Simulation summary

bixbyite indium(III) oxide (Ia-3), C replacing O, charge +3, spin 1/2, about C1 symmetry, nucleus: In with 5 O at 2.11 to 2.18 Å, 3.32 Å from the atom with the most spin by HSE06 (remark: this charge is never the stable one) -> ¹¹⁵In nuclear quadrupole coupling constant 136 MHz, nuclear quadrupole coupling asymmetry η 0.50, atomic spin population (Voronoi partitioning) 0.154 electrons, PAW-sphere s spin population of the atom 0.034 electrons, p-orbital spin population in the atom's PAW sphere 0.025 electrons, atomic d spin population ρ_d (PAW sphere) 0.011 electrons